First-principles data

Compound, Space group, Functional, Remark, ΔH_mix relative to ZrPt4Au4 (I4/mmm) and ZrPt4Hg4 (I4/mmm) [meV/atom]
ZrPt4Hg3Au, Fmm2, WC, doubtful: it includes the strain energy of another functional's geometry, 1.594
ZrPt4HgAu3, Fmm2, WC, doubtful: it includes the strain energy of another functional's geometry, -14.09